PBE predicts that the nickel palladium antimonide Ni2PdSb4 (space group C2/m, No. 12) (remark: doubtful: it includes the strain energy of another functional's geometry) has a Ni3Sb4–Pd3Sb4 mixing energy (C2/m endmembers as reference) of 4.184 meV per atom.